DFT results

Compound, Symmetry, Method, Remark, Calculated band gap [eV], measured
ordered Zn0.25Cd0.75Te, Amm2, r2SCAN meta-GGA, -, 1.2, -
Bi2GeTe4, C2/m, r2SCAN meta-GGA, doubtful: the gap is so narrow that the bands may be crossed or inverted, 0.1, Bi2GeTe4 (R-3m): band gap = 0.2 eV (0 K)